Simulation summary

[RPBE] diffusion of the pair of substitutional S and a vacancy on Si sites along the (211) twin boundary in C11b WSi2 (remark: not checked against measurements): energy change on moving the defect from bulk WSi2 to the boundary (negative if energetically favourable) = -1.45 eV